Computed values

* Tl3SeCl (C2/m, monoclinic): DFT-PBEsol calculated minimum direct band gap 0.944 eV